r2SCAN+rVV10 predicts that Pt<sub>2</sub>Ag<sub>3</sub>Au<sub>4</sub> (C2/m, no. 12) has a magnetic moment of 0.00 μB/atom.
DFT (r2SCAN) gives Ca<sub>5</sub>Pd<sub>2</sub>Ge (Cmcm, no. 63) a magnetic moment of 0.00 μB/atom.
DFT (r2SCAN) gives NiCu<sub>3</sub>Al<sub>7</sub> (R3m, no. 160) a magnetic moment of 0.00 μB/atom.
r2SCAN+U predicts that monoclinic sodium manganese dioxide has a magnetic moment of 0.00 μB/atom.
DFT (r2SCAN) gives Ho<sub>2</sub>RuPt (Fm-3m, no. 225) (remark: 4f moments left out) a magnetic moment of 0.00 μB/atom.
DFT-PBE predicts that AcTe (Pm-3m) has a magnetic moment of 0.15 μB/atom.
r2SCAN+rVV10 predicts that Rb6Ba3P4S16 (I-4c2) has a magnetic moment of 0.00 μB/atom.
HSE06+D3 predicts that defect chalcopyrite CdGa2Se4 (I-4) has a magnetic moment of 0.00 μB/atom.
r2SCAN+rVV10 gives InTeBr (P2<sub>1</sub>/c, no. 14) a magnetic moment of 0.00 μB/atom.
DFT (LDA) predicts that Ba<sub>3</sub>AlSnF<sub>5</sub> (R3m, no. 160) has a magnetic moment of 0.00 μB/atom.
r2SCAN+rVV10 predicts that rock-salt strontium oxide (Fm-3m, no. 225) has a magnetic moment of 0.00 μB/atom.
r2SCAN+rVV10 gives KI (Pm-3m) a magnetic moment of 0.00 μB/atom.
DFT (r2SCAN) predicts that Co<sub>4</sub>Zn<sub>3</sub>Ge<sub>3</sub> (P-3m1, no. 164) has a magnetic moment of 0.26 μB/atom.
DFT (r2SCAN) predicts that TaWSi<sub>4</sub> (Cmmm, no. 65) has a magnetic moment of 0.00 μB/atom.
DFT-PBE gives CaNb<sub>2</sub>CN<sub>2</sub> (P-3m1, no. 164) a magnetic moment of 0.00 μB/atom.
DFT (r2SCAN) gives calcium hafnate (CaHfO<sub>3</sub>) (Cmcm, no. 63) a magnetic moment of 0.00 μB/atom.
DFT (r2SCAN) gives ordered Ba<sub>0.5</sub>Sr<sub>0.5</sub>O (P4mm, no. 99) a magnetic moment of 0.00 μB/atom.
DFT (r2SCAN) predicts that AcIr<sub>2</sub>P (Cmcm, no. 63) has a magnetic moment of 0.00 μB/atom.
DFT (r2SCAN) predicts that NaCa<sub>2</sub>PdH<sub>5</sub> (I4/mcm, no. 140) has a magnetic moment of 0.00 μB/atom.
DFT (r2SCAN) predicts that ThRuAl (P-62m) has a magnetic moment of 0.00 μB/atom.
DFT (r2SCAN) predicts that sodium hexafluoroscandate (Na<sub>3</sub>ScF<sub>6</sub>) (Fm-3m, no. 225) has a magnetic moment of 0.00 μB/atom.
r2SCAN+U predicts that Ba<sub>5</sub>Ni<sub>3</sub>Ga<sub>2</sub>O<sub>14</sub> (P-3m1, no. 164) has a magnetic moment of 0.00 μB/atom.
r2SCAN+rVV10 predicts that Ge5O8F4 (P2/m) has a magnetic moment of 0.00 μB/atom.
DFT (r2SCAN) predicts that LuPtP (P-6m2, no. 187) has a magnetic moment of 0.00 μB/atom.